MACE-MPA-0 (machine-learned potential) gives ErP2 in No. 191 an energy of formation of -0.7 eV/atom. DFT-PBE predicts that La2MnCoSi2 in No. 115 has an energy of formation of -0.6 eV/atom. DFT-PBEsol predicts that GaAl2P3 in No. 8 (remark: doubtful: it includes the strain energy of another functional's geometry) has an energy of formation of -0.5 eV/atom. DFT-PBE predicts that Li5TiP3 in No. 15 has an energy of formation of -0.8 eV/atom. optB88-vdW predicts that 57R-SiC in R3m (remark: doubtful: it includes the strain energy of another functional's geometry) has an energy of formation of -0.3 eV/atom. Experimentally, SiC (phase not stated) has a formation enthalpy of -65.3 kJ/mol (298 K, marked uncertain). MACE-MPA-0 (machine-learned potential) gives Pb2SbNbO6 in No. 123 an energy of formation of -1.7 eV/atom. vdW-DF gives NiPtAg2Cu4 in P4/mmm (remark: doubtful: it includes the strain energy of another functional's geometry) an energy of formation of 0.1 eV/atom. MACE-MPA-0 (machine-learned potential) gives ordered Cd0.2Hg0.8S in No. 160 an energy of formation of -0.2 eV/atom. r²SCAN+SOC predicts that AuInTe2 in R-3m has an energy of formation of -0.2 eV/atom. DFT-PBEsol predicts that Y2MnCoPb2 in No. 115 has an energy of formation of -0.2 eV/atom. DFT (LDA) predicts that ZrMoN2 in No. 164 has an energy of formation of -1.5 eV/atom. PET-OMat-S (machine-learned potential) gives ordered ZnS0.2Te0.8 in No. 160 an energy of formation of -0.5 eV/atom. revPBE predicts that NbVO4 in I41md (remark: doubtful: it includes the strain energy of another functional's geometry) has an energy of formation of -2.4 eV/atom. PET-MAD-S 1.6 (machine-learned potential) predicts that Ti3Ta3Al2C4 in No. 164 has an energy of formation of -0.8 eV/atom. MACE-MPA-0+D3(BJ) (machine-learned potential) predicts that AlBN2 in No. 146 has an energy of formation of -1.0 eV/atom. MACE-MPA-0 (machine-learned potential) gives PtPdAu2 in No. 10 an energy of formation of 0.0 eV/atom. DFT-PBE gives GeSn2 in No. 119 an energy of formation of 0.0 eV/atom. DFT-PBEsol gives GeSSe in No. 5 (C2 order) an energy of formation of -0.3 eV/atom. r²SCAN+rVV10 predicts that Hf4CN3 in No. 12 (started as C2/m (form 1)) (remark: doubtful: it includes the strain energy of another functional's geometry) has an energy of formation of -1.9 eV/atom. MACE-MPA-0 (machine-learned potential) predicts that HfSi2O6 in No. 5 has an energy of formation of -3.1 eV/atom. PET-MAD-S 1.6+D3(BJ) (machine-learned potential) gives B4N3As in No. 187 an energy of formation of 0.1 eV/atom. MACE-MPA-0 (machine-learned potential) gives CsS2O6 in No. 166 an energy of formation of -0.7 eV/atom. DFT-PBEsol predicts that OsTeSe in No. 31 has an energy of formation of -0.1 eV/atom. RPBE gives NbPtSSe3 in No. 156 (remark: doubtful: it includes the strain energy of another functional's geometry) an energy of formation of -0.5 eV/atom.